Calculated properties

Calculations on an O vacancy with 2 La in place of 2 Hf beside it near the interface of monoclinic HfO2(001) on amorphous SiO2 (0.2 Å into the monoclinic HfO2 from interface 1) with TASK (remark: one site in one model; the defect moves or rebonds away from this site; the same calculation in HSE06 missed its lab check) yield a transition level above valence band of monoclinic HfO2 (0/-2) of 4.52 eV.